{"formula": "ordered Ba0.5Sr0.5F", "sg": "No. 166", "case": "+3% biaxial strain parallel to (0001)", "xc": "BLYP", "V/N [Å3/atom]": 30.6}
{"formula": "PbCdO2", "sg": "No. 62", "case": "8 GPa", "xc": "r²SCAN+SOC", "V/N [Å3/atom]": 15.0}